Computed values

Compound & Symmetry & Case & Theory & Atomic volume [Å3/atom] \\
\hline
Ta2WMoS8 & Cm & +0.8% biaxial strain in the (001) plane & PBE+D3(BJ) & 18.3 \\
ZnC$_6$ & P6/mmm & - & r2SCAN+rVV10 & 14.6 \\